DFT-PBE predicts that CsMgAs [P4/nmm] has a total magnetic moment per atom of 0.00 Bohr magnetons per atom.
r²SCAN+D4 gives CH2P2Cl4 [C2] a total magnetic moment per atom of 0.00 Bohr magnetons per atom.
r²SCAN+rVV10 gives hexagonal perovskite RbMgH3 [P63/mmc] a total magnetic moment per atom of 0.00 Bohr magnetons per atom.
DFT-PBE predicts that Li2BeAl [F-43m] has a total magnetic moment per atom of 0.00 Bohr magnetons per atom.
DFT-PBE predicts that LiCu3O2 [Ibam] has a total magnetic moment per atom of 0.00 Bohr magnetons per atom.
DFT-PBE gives rock-salt LaTe [Fm-3m] a total magnetic moment per atom of 0.00 Bohr magnetons per atom.
DFT-PBE predicts that In2ZrF6 [Pnnm] has a total magnetic moment per atom of 0.00 Bohr magnetons per atom.
DFT-r2SCAN gives Ni2AlSi [Fm-3m] a total magnetic moment per atom of 0.00 Bohr magnetons per atom.
r²SCAN+rVV10 predicts that CuCoSc2O6 [R3] has a total magnetic moment per atom of 0.20 Bohr magnetons per atom.
DFT-r2SCAN predicts that MgAl2S4 [R-3m] has a total magnetic moment per atom of 0.00 Bohr magnetons per atom.
r²SCAN+rVV10 predicts that Ba4Bi2O [I-42d] has a total magnetic moment per atom of 0.00 Bohr magnetons per atom.
r²SCAN+D4 predicts that WSe2 [P-6m2] has a total magnetic moment per atom of 0.00 Bohr magnetons per atom.
DFT-r2SCAN predicts that NiSb2 [Pnnm] has a total magnetic moment per atom of 0.00 Bohr magnetons per atom.
r²SCAN+U gives BaCoIO6 [C2/m] a total magnetic moment per atom of 0.00 Bohr magnetons per atom.
DFT-PBE gives La2LuGaO6 [P21/c] a total magnetic moment per atom of 0.00 Bohr magnetons per atom.
r²SCAN+rVV10 gives RbLuMg3Se5 [R3m] a total magnetic moment per atom of 0.00 Bohr magnetons per atom.
DFT-HSE06 gives LuAlO3 perovskite a total magnetic moment per atom of 0.00 Bohr magnetons per atom.
r²SCAN+U predicts that KFe2SbO5 [R3] (remark: the magnetic order is undecided) has a total magnetic moment per atom of 0.56 Bohr magnetons per atom.
DFT-PBE gives Hf5V2O13 [C2/m] a total magnetic moment per atom of 0.00 Bohr magnetons per atom.
r²SCAN+rVV10 gives LiTlSe2 [P-3m1] a total magnetic moment per atom of 0.00 Bohr magnetons per atom.
DFT-r2SCAN predicts that ThPtGe [F-43m] has a total magnetic moment per atom of 0.00 Bohr magnetons per atom.
DFT-r2SCAN predicts that CdZnS2 [Pna21] has a total magnetic moment per atom of 0.00 Bohr magnetons per atom.
DFT-r2SCAN predicts that LiCo2BS4 [I-4] has a total magnetic moment per atom of 0.00 Bohr magnetons per atom.
DFT-r2SCAN predicts that RbPd3Pb2 [P6/mmm] has a total magnetic moment per atom of 0.00 Bohr magnetons per atom.
DFT-r2SCAN gives CrH2IO6 [P1] a total magnetic moment per atom of 0.00 Bohr magnetons per atom.
r²SCAN+U predicts that AgCo2F6 [P1] has a total magnetic moment per atom of 0.11 Bohr magnetons per atom.
DFT-PBE predicts that YPtBi [F-43m] has a total magnetic moment per atom of 0.00 Bohr magnetons per atom.
DFT-r2SCAN gives CsMn4AsSe3 [Amm2] a total magnetic moment per atom of 0.00 Bohr magnetons per atom.
DFT-r2SCAN gives YNiSn [Pnma] a total magnetic moment per atom of 0.00 Bohr magnetons per atom.
r²SCAN+rVV10 gives Tl4CdTe3 [I4/mcm] a total magnetic moment per atom of 0.00 Bohr magnetons per atom.
DFT-r2SCAN gives Ba2Mg3PtZn4 [Pmm2] a total magnetic moment per atom of 0.00 Bohr magnetons per atom.
DFT-r2SCAN predicts that UPd2Ga [Pnma] has a total magnetic moment per atom of 0.00 Bohr magnetons per atom.